First-principles data

DFT-HSE06 predicts that a pair made of P incorporated on the C sublattice and O at an interstitial site in 4H-SiC (#186) (4H polytype, charge 0, spin 1/2, on the quasi-cubic site of C, about C1 symmetry, nucleus: Si with 1 O at 1.62 Å and 3 C at 1.85 to 1.89 Å, with the most spin) (remark: this charge is never the stable one; probably depends on the cell's size; sensitive to the k-mesh) has a spin-up minus spin-down electron count in the atom's Voronoi cell of 0.153 electrons, a s-projected spin magnetization within the atom's PAW sphere of 0.013 electrons, an integrated p spin density inside the atomic PAW sphere of 0.043 electrons and a d-orbital spin population in the atom's PAW sphere of 0.015 electrons. PBEsol on HSE06 geometries predicts that Ti on Hf's site next to a vacancy of O in HfO2 (Pca21) (charge -2, spin 1, on the O site with 4 Hf at a mean 2.18 Å, about C1 symmetry, nucleus: Ti with 6 O at 2.19 to 2.36 Å, part of the defect and with the most spin) (remark: the electron may be partly the host's own) has a spin-up minus spin-down electron count in the atom's Voronoi cell of 1.415 electrons.